AM05 run on BaAsO3 (space group Fm-3m) (remark: doubtful) finished: hole conductivity effective mass (directional harmonic mean) = 0.665 m₀
LAK run on Ca₂BiSbO₆ (space group C2/m) (remark: doubtful) finished: hole conductivity effective mass (directional harmonic mean) = 1.333 m₀